First-principles data

| compound | space group | case | method | remark | isotropic hyperfine coupling constant of ⁶⁷Zn [MHz] | axial hyperfine parameter b(⁶⁷Zn) (where A∥ = a + 2b) [MHz] |
|---|---|---|---|---|---|---|
| IGZO (InGaZnO4) | P2/m, no. 10 | pair made of a tin dopant on an indium site and an indium-site vacancy, Ga and Zn ordered in rows, charge -1, spin 1/2, on the In site with 6 O at a mean 2.19 Å and the In site with 6 O at a mean 2.19 Å, about C1 symmetry, nucleus: Zn with 5 O at 1.97 to 2.20 Å, 2.02 Å from the atom with the most spin | PBEsol on HSE06 geometries | the isotropic part lacks core polarization | -23.1 | 5.81 |
| wurtzite ZnO | P63mc | C on O's site, charge +1, spin 3/2, about C3v symmetry, nucleus: Zn with 3 O at 1.93 Å and 1 C at 2.17 Å, 2.17 Å from the atom with the most spin | DD-PBE0 on HSE06 geometries | this charge is never the stable one; the isotropic part lacks core polarization | -4.08 | 4.17 |